{"compound": "solid Fe(tmeda)(hfac)2", "system": "crystal of discrete molecules packed in C2/c, 2 f.u. in the primitive cell", "method": "r²SCAN+rVV10//rev-vdW-DF2", "remark": "the same calculation in rev-vdW-DF2 missed its lab check on differences between like compounds", "energy of sublimation in the static-lattice approximation [kJ/mol]": 146.6, "subl. enthalpy (298 K, ΔE_static − 2RT approximation) [kJ/mol]": 141.6}
{"compound": "sublimation 1/2 Al2(C5H9O2)2(C4H9)4(s) → AlC13H27O2(g) (C5H9O2 has SMILES [O-]CC1CCCO1, C4H9 has SMILES [CH2-]C(C)C)", "system": "P1̄ molecular crystal with 1 formula unit in the primitive unit cell", "method": "r²SCAN+rVV10//rev-vdW-DF2", "remark": "the same calculation in rev-vdW-DF2 missed its lab check on differences between like compounds", "energy of sublimation in the static-lattice approximation [kJ/mol]": 180.2, "subl. enthalpy (298 K, ΔE_static − 2RT approximation) [kJ/mol]": 175.2}